DFT results

Task: estimate the ωB97M-V/SMD//B3LYP-D4 result for the aqueous cleavage of the Sn-O bond of Sn(OH)3-OZn(OH)(H2O)2 (a cluster model of an oxide of In, Ga, Zn or Sn, such as IGZO or ITO) by HF2⁻ (3 further explicit waters, etchant at 1 mol/L, a path on which the metal first binds the new group) (remark: this method missed its lab check; in ωB97M-V/SMD it lies below a neighboring minimum, so is no barrier from that side; includes the metal's uptake of water; the metal may hold too few waters; forms with a further bridge, which can be much lower, were left out).
Answer: ΔG of TS2 vs. separated reactants (H transfer, 25 °C) -79.7 kJ mol⁻¹